Calculated properties

Formula; Case; Method; Remark; Total electron ionization (EI) cross-section maximum [Å²]
gaseous SnCl2(OMe2); name: dichloro(dimethyl ether)tin; binary-encounter-Bethe (BEB) theory on G0W0 levels//ωB97X-D3(BJ); this method missed its lab check; 19.2